First-principles data

With r2SCAN meta-GGA, we obtain for Cr_Al in B2 AlRu (remark: not checked against measurements) a V_rel of -1.4 Å3, a biaxial strain coefficient of the formation energy, (001) plane, tensile strain positive of 20 meV/% and a strain derivative of the defect formation energy under uniaxial tension along [100] of 7 meV/%. Calculations on gaseous CrO2Br2 with PBE0-D3(BJ) yield a dipole moment of the molecule, μ of 1.08 D, an orbital energy of the HOMO of -9.01 eV, a theoretical H-L gap of 4.13 eV, an E_ZPVE of 24.9 kJ mol⁻¹, a standard entropy S° at 298 K of 348 J/(mol K) and a harmonic ν̃ of the most intense IR band of 1128 1/cm. Calculations on the Hᵢ-Nb_Hf complex in monoclinic HfO₂ in P2₁/c (charge +1, C1 symmetry, local vibrational mode: the highest of 2, mainly a stretch of O-H) with r2SCAN meta-GGA yield a Δω_harm (H→D at the defect) of -940.3 1/cm, a harmonic frequency ratio r = ω(H)/ω(D) for deuterium substitution of the defect's hydrogen of 1.375 and a Δω_harm (¹⁶O → ¹⁸O at an O site 0.98 Å from the defect H) of -10.9 1/cm. With RPBE on r2SCAN geometries, we obtain for W substituted at the Ta position in non-crystalline TaB₂ (average over sites) (remark: not checked against measurements; a learned potential made the glass) a ΔE_sub, reference: bulk W, bulk Ta of 1.05 eV. With LAK on r2SCAN geometries, we obtain for an O atom (bonded to 2 Ga and 1 Zn; 3.93 Å from the defect) at an O vacancy (charge +2; the missing O was bonded to 3 Ga and 1 Zn; nearest metals Ga at 2.1 Å, Zn at 2.3 Å, Ga at 2.4 Å, Ga at 2.4 Å and Ga at 3.1 Å) in underdense amorphous InGaZnO₄ of density 5.53 g/cm³ (remark: such values missed their lab check; a learned potential made the glass) a C_Q (e²qQ/h) of ¹⁷O of 4.99 MHz. Calculations on a ferroelectric o-phase (Pca21) Hf₀.₅Zr₀.₅O₂ (001) layer between two grounded Mo (110) contacts (8 cation planes thick, ordered alloy, bcc Mo strained to fit the film, abrupt single-domain model, polarization counted from cubic fluorite, with Nb in place of all the outermost cations and 1/2 O added for each outermost cation at its top interface, polarized away from the top interface, at the interface that the polarization points away from) with r2SCAN+rVV10 (remark: not checked against measurements; the film reconstructed here) yield an O(film)–Mo(electrode) contacts per unit interface area of 22.7 per nm², a minimum distance between O in the film and Mo in the electrode of 1.99 angstrom, an average O(film)–Mo(electrode) contact distance of 2.17 angstrom, a Nb(film)–Mo(electrode) contacts per unit interface area of 25.2 per nm², a minimum distance between Nb in the film and Mo in the electrode of 2.83 angstrom and an average Nb(film)–Mo(electrode) contact distance of 3.30 angstrom. Calculations on an O atom (bonded to 3 Ga; 2.80 Å from the defect) at an O vacancy holding one H (charge +1; as H on metal; the missing O was bonded to 3 Ga; nearest metals Ga at 1.7 Å, Ga at 1.9 Å, Ga at 2.1 Å, Ga at 3.3 Å and Ga at 3.4 Å) in am-Ga₂O₃ with r2SCAN meta-GGA (remark: such values missed their lab check; a learned potential made the glass) yield a C_Q (e²qQ/h) of ¹⁷O of 6.56 MHz and an electric field gradient asymmetry parameter of 0.06. With DD-r2SCAN, we obtain for a vacancy of N next to interstitial H in wurtzite GaN in P63mc (net spin 0 μB at charge +2 and 1 μB at charge +1) (remark: one charge is never the lowest (negative U)) a configuration-coordinate difference ΔQ between the q = +2 and q = +1 equilibrium geometries of 3.07 amu^½ Å and a largest atomic displacement between the +2 and +1 charge states of 0.81 angstrom.